Relaxed structures from a DFT study of Cu on Si's site at the Si core of the Frank partial of vacancy type in SiC (P63mc)

They can include metastable forms and reference structures, such as a clean host or a free molecule. Learned potentials proposed many of the starting structures, and made any amorphous part.

The defect in the dipole's cell (C360CuSi359, charge -1), relaxed in r2SCAN:
720
Lattice="15.9459 -19.0004 0.0069 16.0182 19.0004 0.1043 0 0 12.3107" pbc="T T T"
C 21.252 -8.999 0.05
Si 19.471 -8.441 0.047
C 14.195 -6.485 0.048
C 19.476 -6.555 0.067
Si 15.98 -5.931 0.065
Si 21.231 -5.877 0.072
C 16.028 -4.061 0.098
C 21.241 -4.018 0.091
C 10.709 -3.705 0.065
Si 17.791 -3.442 0.102
Si 22.98 -3.351 0.079
Si 12.548 -3.335 0.099
C 17.868 -1.568 0.137
C 23.092 -1.496 0.088
Si 16.132 -0.938 0.149
Si 21.346 -0.938 0.145
C 28.149 -0.401 0.116
C 8.989 2.863 0.119
C 19.517 3.413 0.135
Si 21.282 3.962 0.121
Si 16.039 4.055 0.142
C 10.69 5.603 0.114
Si 7.116 5.744 0.066
C 21.29 5.832 0.092
C 16.014 5.928 0.116
Si 12.459 6.375 0.115
Si 17.775 6.567 0.107
C 7.127 7.652 0.065
C 12.469 8.253 0.095
C 17.77 8.459 0.087
Si 10.66 8.684 0.087
Si 15.993 9.077 0.089
C 10.663 10.564 0.067
C 12.69 -1.51 0.179
Si 10.98 -0.87 0.23
C 16.132 0.927 0.178
C 21.391 0.906 0.222
Si 14.395 1.549 0.198
Si 19.602 1.544 0.179
C 14.299 3.409 0.155
Si 10.735 3.745 0.151
C 11.044 0.918 0.289
Si 9.223 1.024 0.397
Si 6.352 0.23 1.225
C 7.998 -3.316 1.407
Si 4.456 -2.307 1.423
C 4.493 -0.358 1.35
Si 0.791 0.316 1.441
C 25.357 0.399 1.414
C 16.78 -16.757 1.476
C 18.616 -14.203 1.523
C 13.237 -14.031 1.507
Si 15.032 -13.489 1.517
Si 20.404 -13.522 1.548
C 15.044 -11.568 1.545
C 9.729 -11.079 1.527
Si 13.289 -10.815 1.54
C 7.945 -8.382 1.502
Si 11.515 -8.142 1.54
C 6.165 -5.673 1.478
Si 7.97 -5.222 1.463
C 2.631 -2.905 1.452
Si 24.229 -1.115 1.539
Si 27.27 0.466 1.517
C 6.348 2.284 1.48
Si 2.658 2.873 1.473
C 20.401 -11.591 1.574
Si 18.606 -11.001 1.562
C 18.597 -9.1 1.58
C 13.267 -8.923 1.557
C 23.926 -8.75 1.601
Si 16.829 -8.459 1.576
Si 22.118 -8.311 1.596
C 16.842 -6.569 1.601
C 22.116 -6.446 1.609
C 11.519 -6.26 1.556
Si 18.608 -5.942 1.609
Si 13.339 -5.83 1.59
Si 23.869 -5.724 1.607
C 18.642 -4.068 1.635
C 13.396 -3.981 1.633
C 23.846 -3.913 1.61
Si 15.18 -3.419 1.642
Si 20.392 -3.411 1.636
Si 9.816 -3.009 1.607
Si 25.495 -2.982 1.597
C 29.126 -2.969 1.599
C 30.918 -0.316 1.57
C 27.381 2.529 1.574
Si 29.193 3.021 1.583
Si 8.037 3.306 1.631
Si 23.907 3.787 1.582
C 8.029 5.216 1.618
C 23.942 5.642 1.593
C 18.648 5.925 1.645
Si 25.758 6.028 1.617
Si 9.777 6.096 1.645
Si 20.425 6.497 1.63
C 9.798 7.98 1.628
Si 7.983 8.373 1.605
C 15.124 8.42 1.631
C 20.422 8.383 1.616
Si 23.995 8.729 1.611
Si 13.33 8.943 1.63
Si 18.659 9.073 1.621
C 13.319 10.841 1.612
C 18.644 10.972 1.607
Si 11.51 11.305 1.603
Si 22.203 11.417 1.602
Si 16.86 11.63 1.607
C 11.495 13.221 1.59
C 16.844 13.55 1.591
Si 13.226 14.084 1.597
Si 18.639 14.172 1.582
Si 14.978 16.745 1.575
C 15.275 -1.555 1.686
C 20.476 -1.548 1.675
Si 13.549 -0.916 1.715
Si 18.728 -0.942 1.679
C 13.57 0.926 1.746
C 18.732 0.925 1.709
Si 16.982 1.56 1.705
C 11.682 3.32 1.701
C 22.116 3.347 1.674
C 16.908 3.435 1.68
Si 13.413 3.989 1.689
Si 18.657 4.048 1.671
C 13.374 5.839 1.658
Si 15.128 6.535 1.651
C 9.95 -1.178 1.799
Si 11.83 1.506 1.801
Si 22.225 1.5 1.851
C 8.765 -0.068 2.045
C 7.283 -0.559 2.611
Si 24.511 1.264 2.847
Si 7.18 -2.509 2.901
Si 3.565 0.302 2.925
C 14.048 -16.694 3.019
Si 15.873 -16.103 3.022
Si 12.385 -13.295 3.05
Si 8.848 -7.845 3.041
C 8.833 -5.946 3.019
Si 5.313 -4.947 3.01
C 5.347 -3.004 2.971
C 1.726 -0.328 2.969
C 3.585 2.235 3.004
Si 5.401 2.906 3.028
C 15.914 -14.174 3.053
Si 17.711 -13.56 3.066
C 17.717 -11.639 3.095
C 12.385 -11.377 3.073
Si 15.942 -10.971 3.089
Si 21.264 -10.889 3.122
Si 10.638 -10.56 3.066
C 15.935 -9.074 3.109
C 21.251 -9.002 3.129
C 10.602 -8.669 3.074
Si 14.178 -8.364 3.102
Si 19.473 -8.439 3.125
Si 24.801 -8.046 3.144
C 19.479 -6.551 3.145
C 14.195 -6.485 3.126
C 24.803 -6.179 3.144
Si 15.981 -5.931 3.142
Si 21.236 -5.871 3.149
Si 10.661 -5.568 3.095
Si 26.524 -5.264 3.14
C 10.708 -3.705 3.143
Si 22.994 -3.324 3.138
C 26.494 -3.335 3.137
Si 28.175 -2.338 3.124
C 23.158 -1.425 3.115
C 28.096 -0.274 3.112
Si 29.975 0.346 3.105
C 24.718 3.086 3.104
Si 26.563 3.322 3.121
C 5.382 4.869 3.081
C 26.605 5.254 3.144
Si 7.117 5.744 3.144
Si 23.081 6.325 3.138
C 7.127 7.651 3.142
C 23.078 8.203 3.146
C 10.666 10.561 3.145
C 21.305 10.845 3.142
C 15.977 10.976 3.149
Si 14.177 11.549 3.149
Si 19.539 11.585 3.142
C 14.153 13.481 3.138
C 19.53 13.504 3.124
Si 15.931 14.183 3.129
C 15.911 16.109 3.115
Si 17.73 16.747 3.096
C 16.028 -4.06 3.175
C 21.251 -4.004 3.166
Si 17.791 -3.44 3.178
Si 12.547 -3.335 3.176
C 17.867 -1.566 3.211
Si 16.13 -0.936 3.224
Si 21.362 -0.919 3.212
C 16.135 0.929 3.245
C 8.989 2.864 3.196
C 14.298 3.409 3.23
C 19.502 3.417 3.215
Si 10.735 3.745 3.228
Si 21.262 3.982 3.203
Si 16.038 4.054 3.216
C 10.69 5.603 3.191
C 21.281 5.846 3.173
C 16.014 5.927 3.191
Si 12.46 6.374 3.193
Si 17.775 6.567 3.181
C 12.47 8.251 3.173
C 17.771 8.459 3.163
Si 10.662 8.681 3.164
Si 21.324 8.954 3.152
Si 15.994 9.075 3.166
C 12.689 -1.51 3.255
Si 10.979 -0.87 3.307
C 21.29 0.912 3.337
Si 14.396 1.55 3.27
Si 19.556 1.547 3.27
C 11.044 0.919 3.366
Si 9.223 1.024 3.474
Si 6.354 0.23 4.303
C 4.496 -0.358 4.429
Si 7.97 -5.222 4.541
C 7.999 -3.316 4.485
C 2.632 -2.905 4.531
Si 4.457 -2.307 4.501
Si 0.79 0.318 4.52
C 25.264 0.455 4.466
C 16.784 -16.756 4.557
C 18.617 -14.203 4.601
C 13.233 -14.037 4.586
Si 15.03 -13.491 4.596
Si 20.404 -13.522 4.627
C 15.041 -11.57 4.622
C 9.73 -11.094 4.598
Si 18.606 -11 4.64
Si 13.285 -10.821 4.617
C 13.266 -8.927 4.633
C 7.946 -8.383 4.579
Si 11.515 -8.141 4.617
C 11.52 -6.259 4.634
C 6.166 -5.674 4.556
Si 24.226 -1.106 4.629
C 30.902 -0.311 4.645
Si 27.198 0.523 4.605
C 6.349 2.285 4.558
Si 2.661 2.874 4.553
C 20.401 -11.592 4.652
C 18.597 -9.1 4.658
C 23.925 -8.754 4.68
Si 16.829 -8.459 4.654
Si 22.119 -8.311 4.673
C 16.842 -6.569 4.678
C 22.117 -6.444 4.685
Si 18.609 -5.94 4.687
Si 13.339 -5.829 4.667
Si 23.867 -5.716 4.68
C 18.642 -4.067 4.711
C 13.396 -3.98 4.711
C 23.842 -3.897 4.678
Si 15.179 -3.418 4.719
Si 20.394 -3.41 4.71
Si 9.816 -3.009 4.685
Si 25.497 -2.977 4.678
C 29.114 -2.941 4.669
C 20.484 -1.549 4.74
C 27.37 2.52 4.659
Si 29.19 3.021 4.667
Si 8.037 3.306 4.709
C 22.096 3.356 4.75
Si 23.887 3.791 4.655
Si 18.643 4.054 4.747
C 8.029 5.216 4.696
C 23.936 5.643 4.667
C 13.374 5.839 4.735
C 18.642 5.93 4.723
Si 25.758 6.003 4.684
Si 9.778 6.096 4.723
Si 15.129 6.534 4.728
Si 20.416 6.51 4.707
C 9.799 7.979 4.706
Si 7.983 8.37 4.684
C 15.126 8.419 4.709
C 20.418 8.391 4.693
Si 23.995 8.726 4.686
Si 13.331 8.94 4.708
Si 18.657 9.076 4.698
C 13.321 10.836 4.69
C 18.643 10.973 4.684
Si 11.512 11.299 4.684
Si 22.203 11.416 4.679
Si 16.859 11.63 4.685
C 11.498 13.213 4.675
C 16.845 13.55 4.669
Si 13.222 14.087 4.672
Si 18.64 14.172 4.66
Si 14.976 16.751 4.651
C 15.272 -1.553 4.761
Si 13.548 -0.914 4.791
Si 18.727 -0.941 4.751
C 13.571 0.927 4.82
C 18.692 0.924 4.793
Si 16.958 1.561 4.786
C 11.682 3.321 4.778
C 16.896 3.437 4.758
Si 13.413 3.989 4.766
C 9.951 -1.178 4.876
Si 11.83 1.507 4.878
Si 22.169 1.509 4.926
C 8.766 -0.068 5.122
C 7.284 -0.559 5.689
C 5.348 -3.004 6.049
Si 7.18 -2.509 5.979
C 1.726 -0.328 6.044
Si 3.565 0.302 6.002
Si 24.477 1.265 5.958
C 14.039 -16.694 6.099
Si 15.868 -16.104 6.103
C 15.911 -14.175 6.131
Si 17.709 -13.56 6.144
Si 12.38 -13.299 6.129
Si 10.637 -10.562 6.138
C 10.601 -8.67 6.148
Si 8.847 -7.846 6.118
C 8.833 -5.946 6.097
Si 5.313 -4.947 6.088
C 3.586 2.235 6.083
Si 5.402 2.906 6.107
C 17.716 -11.64 6.172
C 12.382 -11.38 6.151
Si 15.94 -10.972 6.167
Si 21.264 -10.889 6.2
C 15.934 -9.075 6.186
C 21.251 -9.002 6.206
Si 14.178 -8.365 6.178
Si 19.472 -8.439 6.203
Si 24.801 -8.045 6.219
C 19.479 -6.551 6.223
C 14.194 -6.486 6.203
C 24.802 -6.178 6.216
Si 15.98 -5.931 6.219
Si 21.235 -5.872 6.226
Si 10.661 -5.568 6.172
Si 26.522 -5.264 6.221
C 21.248 -4.007 6.241
C 10.709 -3.705 6.22
Si 22.989 -3.324 6.215
C 26.489 -3.337 6.217
Si 28.16 -2.329 6.205
C 23.143 -1.425 6.192
C 28.04 -0.272 6.168
Si 29.954 0.347 6.185
C 24.697 3.089 6.18
Si 26.547 3.318 6.206
C 5.383 4.869 6.159
C 26.598 5.25 6.22
Si 7.117 5.744 6.222
C 21.273 5.859 6.245
Si 23.073 6.336 6.211
C 7.127 7.651 6.221
C 23.075 8.21 6.221
C 17.771 8.461 6.242
Si 10.662 8.681 6.243
Si 21.321 8.956 6.23
Si 15.993 9.076 6.244
C 10.666 10.562 6.226
C 21.304 10.847 6.221
C 15.976 10.977 6.227
Si 14.176 11.552 6.226
Si 19.539 11.585 6.22
C 14.15 13.487 6.212
C 19.53 13.505 6.202
Si 15.93 14.185 6.205
C 15.909 16.111 6.188
Si 17.729 16.748 6.172
C 16.026 -4.06 6.252
Si 17.788 -3.441 6.254
Si 12.548 -3.334 6.254
C 17.86 -1.568 6.282
C 12.691 -1.509 6.334
Si 16.125 -0.935 6.3
Si 21.346 -0.922 6.284
C 16.121 0.93 6.327
Si 19.521 1.55 6.341
C 8.99 2.864 6.274
C 14.296 3.409 6.31
C 19.486 3.422 6.289
Si 10.735 3.745 6.306
Si 21.24 4.001 6.273
Si 16.035 4.056 6.296
C 10.69 5.603 6.27
C 16.013 5.928 6.271
Si 12.46 6.373 6.271
Si 17.774 6.569 6.261
C 12.47 8.25 6.251
Si 10.98 -0.869 6.385
C 11.046 0.919 6.444
C 21.245 0.91 6.402
Si 14.388 1.55 6.35
Si 9.224 1.024 6.552
Si 6.353 0.23 7.381
C 4.494 -0.358 7.506
C 16.779 -16.757 7.635
C 6.166 -5.673 7.634
Si 7.97 -5.222 7.618
C 7.999 -3.316 7.562
C 2.631 -2.905 7.608
Si 4.456 -2.307 7.578
Si 0.783 0.317 7.593
C 25.239 0.446 7.601
C 6.349 2.284 7.636
Si 2.658 2.873 7.631
C 18.616 -14.203 7.678
C 13.228 -14.036 7.664
Si 15.026 -13.492 7.675
Si 20.403 -13.522 7.705
C 15.04 -11.57 7.7
C 20.401 -11.591 7.73
C 9.727 -11.082 7.671
Si 18.606 -11.001 7.718
Si 13.285 -10.821 7.694
C 18.596 -9.101 7.735
C 13.265 -8.926 7.709
Si 16.828 -8.46 7.731
C 7.944 -8.382 7.657
Si 11.514 -8.143 7.694
C 11.519 -6.26 7.711
Si 13.338 -5.83 7.744
C 23.842 -3.91 7.748
C 29.113 -2.944 7.74
Si 24.198 -1.118 7.719
C 30.904 -0.31 7.714
Si 27.198 0.515 7.75
C 27.358 2.523 7.738
Si 29.178 3.019 7.749
Si 23.866 3.822 7.717
C 23.927 5.665 7.737
C 16.844 13.551 7.746
Si 13.22 14.096 7.748
Si 18.639 14.172 7.737
Si 14.971 16.754 7.725
C 23.925 -8.749 7.759
Si 22.118 -8.311 7.75
C 16.84 -6.57 7.755
C 22.116 -6.445 7.762
Si 18.606 -5.943 7.764
Si 23.868 -5.722 7.753
C 18.636 -4.071 7.788
C 13.396 -3.981 7.788
Si 15.18 -3.418 7.797
Si 20.384 -3.417 7.783
Si 9.817 -3.009 7.763
Si 25.489 -2.974 7.757
C 15.275 -1.553 7.841
C 20.454 -1.558 7.801
Si 18.71 -0.94 7.823
Si 8.038 3.306 7.787
C 16.896 3.438 7.839
C 22.073 3.384 7.806
Si 13.413 3.989 7.846
Si 18.644 4.055 7.83
C 8.03 5.216 7.774
C 13.374 5.84 7.815
C 18.644 5.93 7.804
Si 25.751 6.022 7.756
Si 9.778 6.096 7.801
Si 15.128 6.535 7.808
Si 20.419 6.506 7.791
C 9.798 7.979 7.784
Si 7.983 8.373 7.762
C 15.124 8.421 7.788
C 20.42 8.389 7.775
Si 23.993 8.728 7.763
Si 13.33 8.943 7.786
Si 18.658 9.075 7.778
C 13.318 10.841 7.768
C 18.643 10.973 7.763
Si 11.51 11.307 7.765
Si 22.202 11.416 7.758
Si 16.859 11.631 7.762
C 11.493 13.225 7.758
Si 13.549 -0.915 7.871
C 13.571 0.927 7.903
C 18.677 0.925 7.872
Si 22.113 1.536 7.946
Si 16.949 1.562 7.867
C 11.682 3.321 7.857
C 9.951 -1.178 7.954
Si 11.83 1.506 7.958
C 8.766 -0.068 8.2
C 7.284 -0.559 8.766
Si 24.304 1.347 8.938
C 5.347 -3.003 9.127
Si 7.18 -2.509 9.057
C 1.72 -0.328 9.12
Si 3.561 0.302 9.079
C 14.029 -16.698 9.175
Si 15.857 -16.107 9.18
C 15.91 -14.176 9.208
Si 17.707 -13.562 9.221
Si 12.374 -13.292 9.206
C 17.716 -11.64 9.249
C 12.383 -11.373 9.229
Si 15.941 -10.972 9.243
Si 10.636 -10.562 9.216
C 10.601 -8.669 9.226
Si 8.847 -7.846 9.196
C 8.833 -5.946 9.175
Si 10.661 -5.569 9.25
Si 5.312 -4.947 9.165
C 23.068 -1.493 9.227
C 28.111 -0.307 9.208
C 3.585 2.235 9.16
Si 5.401 2.905 9.184
C 24.687 3.124 9.222
C 5.382 4.869 9.236
Si 17.726 16.748 9.249
Si 21.264 -10.888 9.278
C 15.934 -9.074 9.263
C 21.252 -8.999 9.286
Si 14.178 -8.364 9.255
Si 19.471 -8.441 9.281
Si 24.8 -8.036 9.3
C 19.475 -6.556 9.301
C 14.194 -6.485 9.28
C 24.801 -6.165 9.298
Si 15.98 -5.931 9.297
Si 21.23 -5.878 9.303
Si 26.518 -5.238 9.304
C 16.027 -4.06 9.331
C 21.235 -4.019 9.317
C 10.709 -3.705 9.298
Si 17.79 -3.442 9.334
Si 12.548 -3.335 9.332
Si 22.971 -3.349 9.276
C 26.482 -3.297 9.302
Si 28.173 -2.281 9.279
Si 21.309 -0.936 9.335
Si 29.923 0.334 9.258
Si 26.528 3.361 9.259
C 26.587 5.286 9.282
C 10.69 5.603 9.348
Si 7.116 5.744 9.3
C 21.281 5.847 9.335
Si 23.08 6.327 9.299
Si 12.459 6.375 9.349
Si 17.775 6.568 9.342
C 7.127 7.652 9.298
C 23.079 8.205 9.304
C 12.469 8.253 9.329
C 17.771 8.46 9.321
Si 10.66 8.684 9.32
Si 21.324 8.954 9.311
Si 15.993 9.077 9.322
C 10.663 10.565 9.303
C 21.305 10.846 9.299
C 15.976 10.978 9.305
Si 14.175 11.556 9.303
Si 19.539 11.585 9.298
C 14.15 13.49 9.288
C 19.53 13.505 9.279
Si 15.929 14.187 9.282
C 15.908 16.111 9.264
C 17.866 -1.568 9.367
C 12.691 -1.509 9.412
Si 16.129 -0.936 9.383
C 16.128 0.929 9.415
C 21.236 0.901 9.449
Si 14.392 1.55 9.433
Si 19.521 1.547 9.414
C 8.99 2.863 9.352
C 14.297 3.409 9.39
C 19.497 3.419 9.372
Si 10.735 3.745 9.384
Si 21.259 3.985 9.359
Si 16.037 4.055 9.377
C 16.014 5.928 9.351
Si 10.98 -0.87 9.464
C 11.045 0.919 9.523
Si 9.224 1.024 9.63
Si 6.352 0.23 10.458
C 7.999 -3.316 10.64
C 4.493 -0.358 10.583
C 16.778 -16.759 10.709
C 13.23 -14.025 10.742
C 7.945 -8.382 10.735
C 6.165 -5.673 10.711
Si 7.97 -5.222 10.696
C 2.63 -2.905 10.685
Si 4.455 -2.307 10.655
Si 0.778 0.315 10.67
C 24.006 0.751 10.712
C 6.348 2.284 10.714
Si 2.656 2.872 10.707
C 18.615 -14.204 10.755
Si 15.026 -13.49 10.75
Si 20.403 -13.522 10.782
C 15.043 -11.567 10.777
C 20.4 -11.592 10.807
C 9.728 -11.082 10.753
Si 18.605 -11.002 10.795
Si 13.288 -10.815 10.77
C 18.596 -9.102 10.813
C 13.267 -8.922 10.787
C 23.925 -8.749 10.835
Si 16.828 -8.46 10.809
Si 22.122 -8.303 10.828
Si 11.514 -8.142 10.772
C 16.841 -6.57 10.833
C 22.123 -6.431 10.84
C 11.519 -6.26 10.789
Si 18.606 -5.943 10.842
Si 13.339 -5.83 10.822
Si 23.877 -5.688 10.834
C 23.853 -3.855 10.831
Si 9.816 -3.01 10.84
Si 25.493 -2.863 10.831
C 29.116 -2.942 10.82
Si 23.962 -1.077 10.799
C 30.9 -0.317 10.79
C 27.301 2.706 10.801
Si 29.155 3.015 10.813
Si 23.909 3.781 10.814
C 23.939 5.638 10.831
Si 25.756 6.022 10.838
Si 7.982 8.373 10.839
Si 23.995 8.728 10.844
C 13.319 10.842 10.844
C 18.644 10.973 10.84
Si 11.511 11.308 10.838
Si 22.203 11.417 10.836
Si 16.859 11.632 10.84
C 11.496 13.223 10.828
C 16.844 13.551 10.823
Si 13.221 14.1 10.823
Si 18.638 14.172 10.814
Si 14.97 16.751 10.803
C 18.64 -4.07 10.867
C 13.396 -3.981 10.866
Si 15.181 -3.419 10.876
Si 20.392 -3.416 10.867
C 15.275 -1.554 10.92
C 20.477 -1.553 10.899
Si 13.549 -0.915 10.949
Si 18.725 -0.944 10.911
Cu 27.275 0.658 10.916
Si 22.199 1.452 10.946
Si 8.037 3.306 10.865
C 11.682 3.321 10.935
C 22.13 3.311 10.888
C 16.904 3.436 10.918
Si 13.413 3.989 10.924
Si 18.652 4.05 10.909
C 8.029 5.216 10.851
C 13.374 5.84 10.892
C 18.647 5.927 10.883
Si 9.777 6.097 10.878
Si 15.128 6.536 10.886
Si 20.423 6.502 10.871
C 9.798 7.98 10.861
C 15.124 8.421 10.865
C 20.421 8.386 10.853
Si 13.329 8.944 10.864
Si 18.658 9.074 10.856
C 9.95 -1.179 11.032
C 13.571 0.926 10.982
C 18.71 0.922 10.962
Si 11.83 1.506 11.036
Si 16.969 1.559 10.953
C 8.765 -0.068 11.278
C 7.283 -0.559 11.843
Si 7.179 -2.509 12.134
Si 25.13 1.299 12.081
C 14.026 -16.708 12.244
Si 5.312 -4.947 12.243
C 5.346 -3.003 12.204
C 1.722 -0.328 12.198
Si 3.562 0.302 12.156
C 3.585 2.235 12.236
Si 15.857 -16.111 12.251
C 15.91 -14.177 12.284
Si 17.707 -13.562 12.298
Si 12.392 -13.275 12.286
C 17.716 -11.641 12.327
C 12.391 -11.363 12.307
Si 15.942 -10.971 12.321
Si 10.638 -10.561 12.297
C 15.934 -9.074 12.341
C 10.601 -8.669 12.305
Si 14.178 -8.363 12.334
Si 8.847 -7.845 12.274
C 8.833 -5.946 12.253
Si 10.661 -5.569 12.327
Si 29.95 0.31 12.335
Si 5.4 2.905 12.261
C 5.382 4.869 12.313
C 15.909 16.11 12.344
Si 17.727 16.748 12.327
Si 21.264 -10.888 12.354
Si 24.799 -8.037 12.373
C 24.8 -6.167 12.371
Si 26.518 -5.243 12.366
C 26.485 -3.309 12.359
Si 28.186 -2.323 12.374
C 24.742 3.089 12.352
Si 26.582 3.426 12.365
C 26.606 5.319 12.396
Si 23.085 6.325 12.375
C 23.08 8.203 12.381
Si 21.325 8.954 12.387
C 21.306 10.846 12.377
C 15.976 10.977 12.382
Si 14.176 11.554 12.379
Si 19.54 11.585 12.375
C 14.151 13.488 12.365
C 19.53 13.504 12.357
Si 15.93 14.185 12.36
